CrF6Hg3O2 (C2/m, monoclinic) by r²SCAN+U+rVV10 shifted to the HSE06 gap → refractive index at 589 nm (along c) 1.78, refractive index at 589 nm (at 9° from b) 1.97, refractive index at 589 nm (nearly perpendicular to the bc plane) 2.03
C6H7CdI2NO (P-1, triclinic) by r²SCAN+rVV10 → formation energy -0.20 eV per atom
IrK2Na2O4 (P21/c, monoclinic) by r2SCAN → cohesive energy with spin-orbit coupling 3.84 eV/atom
La3Zr2TaN6 (C2/m) by r2SCAN → interband ε2 (3 eV) 3.0, interband ε2 (5 eV) 6.0